Formula, Case, Theory, Remark, Result
gaseous nHexNH2, name: hexylamine, B2GP-PLYP-D3(BJ)//ωB97X-D3(BJ), -, VIE 9.36 eV; adiabatic IP 8.48 eV
gaseous SiHCl2, name: dichlorosilyl radical, PBE0-D3(BJ)//ωB97X-D3(BJ), not checked against measurements, VIE 9.00 eV; vertical electron affinity (VEA) 1.36 eV; vertical electron detachment energy of the anion 2.93 eV
gaseous SiH2(OiPr), name: dihydrido(isopropoxo)silicon, CCSD(T)//ωB97X-D3(BJ), not checked against measurements, VIE 7.80 eV; adiabatic IP 6.77 eV; vertical electron affinity (VEA) 0.56 eV; adiabatic EA 1.32 eV; vertical electron detachment energy of the anion 2.02 eV
gaseous IrOI, name: iodooxoiridium, CCSD(T)//ωB97X-D3(BJ), not checked against measurements; a ground state's spin is unsure, VIE 9.36 eV; adiabatic IP 9.33 eV
gaseous Ge(CH2SiMe3)Cl3, name: trichloro(trimethylsilylmethyl)germane, r2SCAN-D4//ωB97X-D3(BJ), not checked against measurements, VIE 9.78 eV; adiabatic IP 9.29 eV; adiabatic EA 1.43 eV; vertical electron detachment energy of the anion 3.16 eV
gaseous HfEtCl2, name: dichloro(ethyl)hafnium, PBE0-D3(BJ)//ωB97X-D3(BJ), not checked against measurements, VIE 7.55 eV; IP_ad (cation rearranges during geometry optimization) 6.69 eV; vertical electron affinity (VEA) 0.90 eV; adiabatic EA 0.92 eV; vertical electron detachment energy of the anion 1.03 eV
gaseous SnH2Cl, name: chlorodihydridotin, PBE0-D3(BJ)//ωB97X-D3(BJ), not checked against measurements, VIE 8.76 eV; adiabatic IP 7.86 eV; vertical electron affinity (VEA) 1.80 eV; adiabatic EA 2.48 eV; vertical electron detachment energy of the anion 2.94 eV
gaseous RuMeCl3, name: trichloro(methyl)ruthenium, ωB97M-V//ωB97X-D3(BJ), not checked against measurements; a ground state's spin is unsure, VIE 9.34 eV; adiabatic IP 9.23 eV; vertical electron affinity (VEA) 2.58 eV; adiabatic EA 3.38 eV; vertical electron detachment energy of the anion 3.62 eV
gaseous Fe(chd)(CO)2, "name: dicarbonyl(1,3-cyclohexadiene)iron", B2GP-PLYP-D3(BJ)//ωB97X-D3(BJ), not checked against measurements; the double hybrid and the other functionals disagree; a ground state's spin is unsure; spin-contaminated, VIE 8.16 eV; adiabatic EA 0.86 eV
gaseous RhMe2, name: dimethylrhodium, PBE0-D3(BJ)//ωB97X-D3(BJ), not checked against measurements, VIE 7.98 eV; vertical electron affinity (VEA) 0.72 eV; adiabatic EA 0.82 eV; vertical electron detachment energy of the anion 0.78 eV
gaseous GaEt, name: ethylgallium, ωB97M-V//ωB97X-D3(BJ), -, VIE 7.60 eV
gaseous MoFCl3, name: trichlorofluoromolybdenum, ωB97M-V//ωB97X-D3(BJ), not checked against measurements, VIE 9.34 eV; adiabatic IP 9.11 eV; vertical electron affinity (VEA) 1.90 eV; adiabatic EA 2.77 eV; vertical electron detachment energy of the anion 3.71 eV